{"compound": "trigonal PtSi4C4Sn", "space_group": "P3m1, No. 156", "system": "+1% biaxial strain parallel to (11-20)", "method": "r2SCAN", "V/N [Å³/atom]": 12.9}
{"compound": "monoclinic Bi2Te2O7", "space_group": "C2/m, No. 12", "method": "PBEsol", "shear modulus (VRH average) [GPa]": 22.94, "Young's modulus (Voigt–Reuss–Hill average) [GPa]": 56.45, "Poisson's ratio (Voigt–Reuss–Hill average)": 0.230, "longitudinal sound velocity vl (polycrystalline) [km/s]": 2.996, "transverse sound velocity vt of the polycrystalline aggregate [km/s]": 1.773}
{"compound": "diamond cubic Sn", "system": "+2% biaxial strain parallel to (111)", "method": "optB88-vdW", "theoretical VBM–CBM gap [eV]": 0.00, "measured": "unstrained Sn (α, Fd-3m): band gap = 0.0 eV (300 K)"}
{"compound": "cubic YGdAl4 intermetallic", "space_group": "F-43m, No. 216", "method": "AM05+U", "magnetic moment per atom [Bohr magnetons per atom]": 1.26}